Calculated properties

[r2SCAN+D3(BJ)] ordered W₀.₄Mo₀.₆Se₂ in Cm, #8: orientationally averaged effective hole mass (harmonic average) = 0.876 m_e
[PBEsol] Ba2PdTe in Imma: orientationally averaged effective hole mass (harmonic average) = 0.351 m_e
[LAK] ordered Ba₂.₅Sr₀.₅TaN₃ in Amm2, #38: orientationally averaged effective hole mass (harmonic average) = 1.880 m_e
[mBEEF] CaSiO₃ in Cmcm, #63: orientationally averaged effective hole mass (harmonic average) = 1.181 m_e
[TASK] calcium magnesium carbide CaMg₃C₆ in Pm, #6: orientationally averaged effective hole mass (harmonic average) = 1.532 m_e
[PBEsol] aluminum niobium oxide AlNbO₄ in C2/c, #15: orientationally averaged effective hole mass (harmonic average) = 1.085 m_e, GH = 98.58 GPa, aggregate Young's modulus Y (VRH) = 259.1 GPa, highest zone-center phonon frequency of the computed cell = 780.2 cm^-1, polycrystalline Poisson's ratio ν (Hill average) = 0.314, longitudinal acoustic velocity (polycrystalline average) = 8.193 km s⁻¹
[WC] CdZn₂S₂Te in P3m1, #156: orientationally averaged effective hole mass (harmonic average) = 0.209 m_e
[PBEsol] SrPtPoO₆ in P312, #149 (remark: doubtful): orientationally averaged effective hole mass (harmonic average) = 1.542 m_e
[r2SCAN] Y2LuScS6 in C2/m: orientationally averaged effective hole mass (harmonic average) = 0.684 m_e, median energy of optical transitions = 5.547 eV, mixing enthalpy with respect to Cmcm YLuS₃ and Cmcm YScS₃ = -0.818 meV/atom
[r2SCAN+D3(BJ)] Li₂HCl in R3̄m, #166 (remark: doubtful): orientationally averaged effective hole mass (harmonic average) = 0.863 m_e
[r2SCAN+rVV10] Rb₂PdCl₃I in Amm2, #38 (remark: doubtful): orientationally averaged effective hole mass (harmonic average) = 1.804 m_e
[PBEsol] Ba3Lu4O9 in R3: orientationally averaged effective hole mass (harmonic average) = 1.082 m_e